Calculated properties

According to HISS, a (110) film of Pt3Pd2 (about 8 Å thick ({100} on the underlying cubic axes), with Ni for the outermost Pd) has an electronic density of states near the Fermi level (within about 0.2 eV) of 0.355 states/eV per atom, a spin polarisation of the electronic states near the Fermi level of -43.02 % and a maximum site-projected spin moment of 1.658 μB.